Computed values

Crystal  Space group  Theory  Remark  Result
PtAg3  Pmmm  PET-MAD-S 1.6 (machine-learned potential)  -  cell volume per atom 16.8 Å³ per atom
Ti2AlN MAX phase  -  BLYP  -  enthalpy of formation -1.26 eV/atom
ordered Ga0.5Al0.5N  R-3m  DFT-LDA  -  bulk modulus B 263 GPa
ScAl2N3  I-4m2  DFT (PBEsol)  -  bulk modulus B 179 GPa
CdInAlO4  R3m  DFT (PBEsol)  -  elastic tensor component C13 127.2 GPa; elastic tensor component C33 290.9 GPa; elastic tensor component C44 23.94 GPa; Hill-averaged Poisson ratio 0.388; speed of sound (longitudinal, polycrystalline) 5.909 km/s; aggregate shear-wave velocity VS 2.525 km/s
BN  P-6m2  non-SCC DFTB+LJ (tight binding)  doubtful  electron effective mass m* 0.80 m_e
TiSiC2  R3m  GLLB-SC  -  calculated Eg^dir 2.482 eV
NiCu3  P-6m2  EAM (force field)  -  cell volume per atom 11.8 Å³ per atom